First-principles data

| Crystal | System | Theory | Remark | Result | experiment |
|---|---|---|---|---|---|
| Re(0001)/MgO(110) (rock salt type) interface | - | r2SCAN+rVV10 with HSE06 band edges | - | electron barrier 2.94 eV | - |
| Y2C on a ZnO(0001) substrate | - | r2SCAN with HSE06 band edges | this method failed its lab check | electron barrier -0.39 eV; hole barrier 2.89 eV | - |
| TiRu on a SiGe(001) substrate | - | r2SCAN with HSE06 band edges | this method failed its lab check | electron barrier 0.48 eV; hole barrier 0.55 eV | - |
| monoclinic MnPS3(001) with a rhombohedral Ti2O3(0001) overlayer | - | r2SCAN+rVV10 with HSE06 band edges | this method failed a lab check: a barrier's change between two metals on one substrate | electron barrier 0.90 eV; hole barrier 2.09 eV | - |
| W(110)/monolayer MoS2 | - | r2SCAN+rVV10 with HSE06 band edges | the sheet didn't stay whole; this method failed a lab check: a barrier's change between two contacts, against spectra | electron barrier 0.843 eV; hole barrier 1.235 eV | - |
| MoIr on a CdSe(0001) substrate | - | r2SCAN with HSE06 band edges | this method failed its lab check | electron barrier -0.30 eV; hole barrier 1.71 eV | - |
| orthorhombic BiNbO4(010) with a cubic CuAu3(111) overlayer | - | r2SCAN+rVV10 with HSE06 band edges | this method failed a lab check: a barrier's change between two metals on one substrate | electron barrier 2.24 eV; hole barrier 1.90 eV | - |
| Ni2Si on a Si(111) substrate | - | r2SCAN with HSE06 band edges | this method failed its lab check | electron barrier 0.31 eV; hole barrier 0.81 eV | Ni2Si on Si: Schottky barrier for electrons = 0.66 eV (earlier reports, (111) and (100) substrates) |
| monoclinic Ta2O5(100) with a cubic TbMg(111) overlayer | - | r2SCAN+rVV10 with HSE06 band edges | this method failed a lab check: a barrier's change between two metals on one substrate; 4f levels left out | electron barrier 0.33 eV; hole barrier 4.36 eV | - |
| amorphous Ti0.8La0.2O1.9 on 4H-SiC | - | r2SCAN with hybrid band edges | a learned potential made the glass; this method failed a lab check: barrier for electrons | electron barrier -0.275 eV | - |
| amorphous La2Si2O7 on 4H-SiC | - | r2SCAN with hybrid band edges | a learned potential made the glass; this method failed a lab check: barrier for electrons | electron barrier 1.742 eV | - |
| orthorhombic MgB7(010) with a cubic Ti3AlC(110) overlayer | - | r2SCAN+rVV10 with HSE06 band edges | this method failed a lab check: a barrier's change between two metals on one substrate | electron barrier 0.78 eV; hole barrier 1.37 eV | - |
| Ta2C on a CdSe(000-1) substrate | - | r2SCAN with HSE06 band edges | this method failed its lab check | electron barrier 0.02 eV; hole barrier 1.40 eV | - |
| Ti in place of Ni at the interface of NiSi(100) on Si(111) | 1.3×10¹⁴ per cm² | hybrid DFT (HSE06) | another sort of site lies lower; an idealized interface; the same calculation in r2SCAN failed its lab check | electron barrier 0.47 eV; hole barrier 0.68 eV | - |
| Zn(10-10)/monolayer MoSSe (S side down) | - | r2SCAN+rVV10 with HSE06 band edges | this method failed a lab check: a barrier's change between two contacts, against spectra | electron barrier 0.342 eV; hole barrier 1.605 eV | - |
| Y3Si5 on a Si(110) substrate, with F segregated at the interface | - | r2SCAN with HSE06 band edges | this method failed its lab check | electron barrier 0.37 eV; hole barrier 0.75 eV | - |
| C49-TiSi2 on CdSe(10-10) | - | r2SCAN with HSE06 band edges | this method failed a lab check: a barrier's change between two contacts on one III–V crystal; this method failed a lab check: a barrier's change between two nitrides or other such compounds on Si or Ge | electron barrier -0.04 eV; hole barrier 1.46 eV | - |
| Rh(001)/Ga2O3(010) (β-gallia structure) interface | - | r2SCAN+rVV10 with HSE06 band edges | - | electron barrier 1.25 eV | - |
| Cu on In2AsP(110) | - | r2SCAN with HSE06 band edges | this method failed a lab check: a barrier's change between two contacts on one III–V crystal; this method failed a lab check: a barrier's change between two nitrides or other such compounds on Si or Ge | electron barrier -0.14 eV; hole barrier 0.89 eV | - |
| ZrGe2 on a ZnS(110) substrate | - | r2SCAN with HSE06 band edges | this method failed a lab check: a barrier's change between two contacts on one III–V crystal; this method failed a lab check: a barrier's change between two nitrides or other such compounds on Si or Ge | electron barrier 1.18 eV; hole barrier 2.18 eV | - |
| Pm-3m HoTl(111) on Fd-3m C(111) | - | r2SCAN+rVV10 with HSE06 band edges | this method failed a lab check: a barrier's change between two metals on one substrate; 4f levels left out | electron barrier 4.24 eV; hole barrier 1.06 eV | - |
| Pm-3m Ti3AlN(111) on C2/c SnNb2O6(100) | - | r2SCAN+rVV10 with HSE06 band edges | this method failed a lab check: a barrier's change between two metals on one substrate | electron barrier 0.46 eV; hole barrier 2.03 eV | - |
| α-FeSi2 on InP(001) | - | r2SCAN with HSE06 band edges | this method failed a lab check: a barrier's change between two contacts on one III–V crystal; this method failed a lab check: a barrier's change between two nitrides or other such compounds on Si or Ge | electron barrier 0.35 eV; hole barrier 0.99 eV | - |
| amorphous Hf0.6Si0.4O1.45N0.36 on InAlAs2 | - | r2SCAN with hybrid band edges | a learned potential made the glass; this method failed its lab check | electron barrier 1.953 eV; hole barrier 2.42 eV | - |